Calculated properties

PBE+D3(BJ) gives W2Mo2Se7Te (Pm, no. 6) (+1% biaxial strain in the (001) plane) a lattice parameter along the a axis of 5.779 Å, a lattice parameter b of 3.340 Å, a cell parameter along the c axis of 12.87 Å, a density of 8.290 g/cm3, a mean nearest-neighbour (NN) spacing of 2.554 Å and a d_min(Mo–first shell) of 2.536 Å.

PET-OMat-S (machine-learned potential) gives hafnium niobium oxide (HfNbO4) (P21212, no. 18) a volume per atom of 12 Å³/atom.

DFT (PBEsol) gives sodium scandium zinc arsenide (NaScZn4As4) (P2/m, no. 10) a softest optical mode frequency at q = 0 (negative if unstable) of 60.43 cm⁻¹.

PW91 gives indium gallium aluminum oxide (InGa2AlO6) (Cm, no. 8) (at 12 GPa) a me* of 0.25 m₀.

DFT-LDA gives intermetallic TaRhCo2 (P4/mmm, no. 123) a volume per atom of 12 Å³/atom.

DFT (PBEsol) gives InGa2PAs2 (P3m1, no. 156) a formation energy per atom of -0.3 eV/atom.

optB88-vdW gives TaWSe2Te2 (P-6m2) (-2% uniaxial strain along [1-100]) a volume per atom of 25 Å³/atom.

DFT (PBEsol) gives Mg2CdAsP (Pmm2, no. 25) (-3.6% uniaxial strain along [010], other dimensions held) (remark: doubtful: the average over energy may be far from the value at the Fermi level itself, and can even change the other way) a DOS near EF (about ±0.4 eV) of 0.143 states/eV per atom.